Simulation summary

Crystal	Case	Functional	Remark	Result
SiH3 adsorbed on Ru(0001), with a quarter layer of O in hcp hollows (2×2)	coverage 0.99 per nm², intact	rev-vdW-DF2	at best metastable, as a reacted form is lower in r2SCAN+rVV10	minimum Si-Ru distance between adsorbate Si and surface Ru 2.46 Å
SiH2OH adsorbed on CsCl-type RuSi(110) with Ru/Si termination	-	rev-vdW-DF2	-	nearest surface Ru distance from adsorbate Si 2.40 Å; nearest surface Ru distance from adsorbate H 1.71 Å; O–H bond distance in the adsorbate 0.97 Å; O–Si bond distance in the adsorbate 1.66 Å; longest Si-H bond length in the adsorbate 1.78 Å